[PBEsol] rocksalt titanium mononitride, (110) surface plane, 4.5 Å thin film: mean density of states in a window of roughly ±0.2 eV centred on E_F = 0.562 states/eV per atom
[PET-OMAD-S (machine-learned potential)] C3 Nb1 Ta1 Ti1 (I4mm, #107), point defect V_Ti⁰, pure-element reservoirs, 30-atom supercell: energy of formation = 6.23 eV